DFT results

wurtzite gallium nitride
functional: HSE06
theoretical band-gap energy: 2.98 eV
experimental value: band gap = 3.44 eV (wurtzite, 300 K)

Hg₃SSe₂ [I-4m2], at the lattice parameters of Cd₃SSe₂
functional: PBE0
remark: doubtful: the run may have ended in a false, metastable or unconverged electronic or spin state
theoretical band-gap energy: 0.29 eV